Calculated properties

Q: What does HSE06-D3(BJ)//r2SCAN+rVV10 give for the reaction Ga(NH2)2* + F* → Ga vacancy + GaF(NH2)2(g) at a top Ga atom (originally bonded to 3 F and 2 O) on fluorinated β-phase Ga2O3(010) with 11.6 F per square nanometre (periodic surface cell, 1.37 nm² in area) (remark: not checked against measurements; the surface is metastable, as it has a lower form)?
A: The desorption energy (E_des) of the etch product is 5.75 eV.

Task: estimate the r2SCAN+rVV10 result for the reaction Al(NH2)* + 2 F* → Al vacancy + AlF2(NH2)(g) at a top Al atom (originally bonded to 3 O and 3 F) on fluorinated (0001)-oriented alpha-phase Al2O3, fluorine areal density 15.3×10¹⁴ cm⁻² (periodic surface cell, 1.37 nm² in area) (remark: not checked against measurements).
Answer: desorption energy (E_des) of the etch product 4.91 eV